Computed values

When O on N's site in a stack of monoclinic HfO2(010) between TiN(001) electrodes with 7.5 more O per nm² (4.4 angstrom beneath interface no. 1 within the electrode, bonding partners 6 Ti, 9.4×10¹³ per square centimetre) is calculated with DFT-r2SCAN (remark: one site in one model; only its sign was checked against measurements), the shift in electron barrier height (positive if the EWF increases) is -0.03 eV.